r2SCAN+rVV10 predicts that a surface Ru atom (bonded to O and 9 Ru, and to I of the adsorbate; 1.1 Å below the adsorbate-free surface's top heavy atom; one of 3 alike) beside intact adsorbed TiI4 on Ru(0001), with a quarter layer of O in hcp hollows (2×2) (coverage 0.99 per nm²) (remark: partly dissociated, with a bond stretched by over 18%; at best metastable, as a reacted form is lower; a bond of the surface opens) has a Ru-O bond distance of 2.02 Å, a minimum Ru–Ru bond length of 2.59 Å, a length of the longest ruthenium–ruthenium bond of 2.81 Å and a Ru–I(ads) bond length of 2.74 Å.